r2SCAN meta-GGA gives LaYTc4Si4 (P4/mmm) (remark: the magnetic order is undecided) a magnetic moment of 0.0 μB/atom.